DFT results

SrMg2Si2 (space group #139) by r2SCAN → density 2.833 g/cm³, mean distance to the nearest neighbour 2.755 Å, lattice constant a 4.495 Å, lattice constant c 11.16 Å, mean distance from the Sr site to its 16 nearest neighbours 3.494 Å
LiAlS2 (space group #156) by PBEsol → static dielectric constant 11
Sc3GaO (space group Pm-3m) by SevenNet-l3i5 (machine-learned potential) → lowest optical phonon at the zone centre (negative if imaginary) 137.8 cm⁻¹
CaCdZnS3 (space group Cm) by r2SCAN → mean distance from the Ca site to its 4 nearest neighbours 2.702 Å